1. clean W(110) surface after addition of 4.7 O/nm², recoil ejection of W from the surface, θ = 0° kick along the outward normal to W, 12.58 eV, anchored by 10 W-W and 2 W-O bonds, 1.15 Å below the highest atom, 0.85 nm² cell, 0 K, single trajectory: r2SCAN molecular dynamics ΔPE at 152.23 fs 10.46 eV, ΔPE at 206.23 fs 10.17 eV, ΔPE at 272.23 fs 10.82 eV
2. hydroxylated wurtzite ZnO(0001), with 5.6 bridging OH per nm², recoil ejection of OH from the surface, OH launched as a whole with 4.499 eV along the outward normal, its O having 3 bonds to surface Zn and lying 0.96 Å below the outermost atom, 1.08 nm² surface cell, T = 0 K, single trajectory: r2SCAN molecular dynamics ΔPE at 7.74 fs 0.72 eV, ΔPE at 16.45 fs 1.75 eV, ΔPE at 25.45 fs 2.41 eV, ΔPE at 37.45 fs 2.97 eV, ΔPE at 50.95 fs 3.01 eV
3. initially bare TiN(100), then modified (added H: 16.8 per nm²), recoil ejection of NH3 from the surface, kick along the outward normal to the group NH3 as a whole, which has 1 N-Ti bond to the surface and whose N lies 0.49 Å below the highest atom, 0.71 nm² cell at 0 K, one trajectory after a recoil of 1.636 eV: r2SCAN molecular dynamics (remark: may be off, as the trajectory didn't conserve energy well) ΔPE at 13.3 fs 0.49 eV, ΔPE at 28.3 fs 0.97 eV, ΔPE at 49.3 fs 1.27 eV, ΔPE at 76.3 fs 1.35 eV, ΔPE at 106.3 fs 1.41 eV
4. single MoS2 sheet, one impact of a neutral 50 eV Ar atom, 75° off-normal incidence, aimed along a line 1.74 Å from one top-layer S atom and 1.81 Å from another, substrate temperature 0 K, depths relative to the highest substrate atom, negative above it: r2SCAN molecular dynamics (remark: one trajectory, not a mean) ΔPE at 0.8 fs -0.02 eV, ΔPE at 5 fs -0.01 eV, ΔPE at 9.2 fs 0.02 eV, ΔPE at 13.4 fs 0.04 eV, ΔPE at 17.6 fs 0.08 eV, ΔPE at 21.8 fs 0.27 eV
5. fluorinated monoclinic HfO2(-111), with 18.3 F per nm², after adding 6.1 HF per nm², one impact of a neutral 25 eV Ar atom, incident along the normal, on a line that passes 1.12 Å from H 2.2 Å below the top and 0.58 Å from O 2.9 Å below the top, slab at 0 K, depths below the host's highest atom, negative above it: r2SCAN molecular dynamics (remark: the total energy wasn't well conserved; one trajectory, not a mean) ΔPE at 36.7 fs 0.93 eV, ΔPE at 42.7 fs 4.23 eV, ΔPE at 48.3 fs 7.99 eV, ΔPE at 81.4 fs 10.55 eV, ΔPE at 158.7 fs 14.33 eV, ΔPE at 224.4 fs 9.28 eV
6. clean (100) surface of Si0.5Ge0.5 with a p(2×2) arrangement of buckled dimers, one impact of a neutral 50 eV Ar atom, normally incident, offset 0.1 Å from the centre of the widest interatomic gap at the top, straight-line path 0.51 Å from one Ge 2.9 Å below the top and 1.52 Å from a second Ge 4.3 Å below the top, Ts = 0 K, depth positive into the host from its highest atom, negative above: r2SCAN molecular dynamics (remark: one trajectory, not a mean) ΔPE at 0.8 fs -0.03 eV, ΔPE at 5 fs 0.02 eV, ΔPE at 9.2 fs 0.31 eV, ΔPE at 13.4 fs 1.41 eV, ΔPE at 17.7 fs 4.62 eV, ΔPE at 22.2 fs 11.69 eV
7. β-Si3N4(0001) with 6.0 NH2/nm² and 6.0 NH/nm², then 5.3 HCl/nm² added, one impact of a neutral 50 eV Ar atom, incidence along the normal, b = 1.22 Å to H at height 4.1 Å above the top and b = 0.33 Å to H at height 3.1 Å above the top, aimed 0.1 Å from the highest Si atom, slab at 0 K, depths referenced to the host's highest atom, positive below, negative above: r2SCAN molecular dynamics (remark: the total energy wasn't well conserved; one trajectory, not a mean) ΔPE at 24.3 fs 7.99 eV, ΔPE at 30.1 fs 6.03 eV, ΔPE at 63.2 fs 19.39 eV, ΔPE at 150.1 fs 23.76 eV, ΔPE at 273 fs 15.71 eV, ΔPE at 379.4 fs 14.08 eV
8. initially clean asymmetric-dimer Si(100)-p(2×2) with F added to a coverage of 16.9 × 10¹⁴ atoms/cm², recoil ejection of F from the surface, outward normal impulse on an outermost fluorine atom bound to 1 surface silicon atom, recoil energy 4.419 eV, one trajectory in a 1.18 nm² simulation cell at 0 K: r2SCAN molecular dynamics (remark: may be off, as the trajectory didn't conserve energy well) ΔPE at 241.64 fs 3.55 eV, ΔPE at 287.51 fs 4.05 eV
9. clean Cu(110) surface after addition of 8.4 Cl/nm², recoil ejection of Cu from the surface, θ = 0° kick along the outward normal to Cu, 6.24 eV, anchored by 7 Cu-Cu and 2 Cu-Cl bonds, 1.82 Å below the highest atom, 0.72 nm² cell, 0 K, single trajectory: r2SCAN molecular dynamics ΔPE at 105.14 fs 3.03 eV, ΔPE at 131.29 fs 4.15 eV, ΔPE at 162.55 fs 4.67 eV
10. rearranged form of amorphous Al2O3 with F, one impact of a neutral 15 eV Ar atom, incident along the normal, aimed at a point 0.1 Å from the highest atom, which is F, on a line that passes 0.07 Å from F 1.3 Å above the top and 0.98 Å from Al at the top, slab at 0 K, depths below the host's highest atom, negative above it: r2SCAN molecular dynamics (remark: the total energy wasn't well conserved; one trajectory, not a mean; a learned potential made the glass) ΔPE at 105.2 fs 8.97 eV, ΔPE at 147.1 fs 7.39 eV, ΔPE at 188.8 fs 7.96 eV, ΔPE at 229.9 fs 6.96 eV, ΔPE at 313.9 fs 5.41 eV, ΔPE at 355.9 fs 5.16 eV
11. α-cristobalite SiO2(101) with 4.9 OCH3 per nm², one impact of a neutral 25 eV Ar atom, incident along the normal, on a line that passes 2.00 Å from H 1.9 Å above the top and 1.51 Å from H 0.6 Å above the top, slab at 0 K, depths below the host's highest atom, negative above it: r2SCAN molecular dynamics (remark: the total energy wasn't well conserved; one trajectory, not a mean) ΔPE at 1.2 fs -0.01 eV, ΔPE at 7.1 fs 0.03 eV, ΔPE at 13 fs 0.27 eV, ΔPE at 19 fs 0.82 eV, ΔPE at 25 fs 1.68 eV, ΔPE at 31.1 fs 2.56 eV
12. GaN(0001), with three Cl for every four top Ga atoms, recoil ejection of N from the surface, kick along the outward normal to the N atom, which has 4 N-Ga bonds to the surface and lies 2.76 Å below the highest atom, 1.05 nm² cell at 0 K, one trajectory after a recoil of 12.44 eV: r2SCAN molecular dynamics ΔPE at 49.71 fs 9.92 eV, ΔPE at 64.56 fs 10.02 eV, ΔPE at 76.51 fs 10.27 eV, ΔPE at 90.89 fs 10.26 eV
13. bare a-InGaZnO4 modified by 2:1 F-for-O replacement (7.7/nm²), recoil ejection of InF from the surface, kick along the outward normal to the group InF as a whole with ligands that it shared with its neighbours, which has 2 In-O, 3 In-F and 1 F-Zn bonds to the surface and whose In lies 1.78 Å below the highest atom, 1.16 nm² cell at 0 K, one trajectory after a recoil of 9.486 eV: r2SCAN molecular dynamics (remark: may be off, as the trajectory didn't conserve energy well; a learned potential made the glass) ΔPE at 157.57 fs 6.63 eV, ΔPE at 214.37 fs 6.72 eV, ΔPE at 289.99 fs 7.30 eV
14. GaAs(100)-(2×2), ending in As-S pairs, recoil ejection of As from the surface, kick along the outward normal to the As atom, which has 2 As-Ga and 1 As-S bonds to the surface and is outermost, 1.28 nm² cell at 0 K, one trajectory after a recoil of 6.679 eV: r2SCAN molecular dynamics ΔPE at 14.13 fs 0.96 eV, ΔPE at 26.57 fs 2.42 eV, ΔPE at 45.19 fs 4.12 eV, ΔPE at 69.89 fs 5.16 eV, ΔPE at 120.85 fs 5.40 eV, ΔPE at 205.79 fs 5.23 eV
15. bare MgO(100) surface, recoil ejection of Mg from the surface, one run with a 18.21 eV kick on the Mg atom 0.04 Å under the highest atom, 5-fold Mg-O bonded to the surface, 50° from the outward normal at a random open azimuth, 1.41 nm² surface cell at 0 K: r2SCAN molecular dynamics ΔPE at 60.93 fs 13.18 eV, ΔPE at 80.39 fs 13.72 eV, ΔPE at 106.52 fs 14.41 eV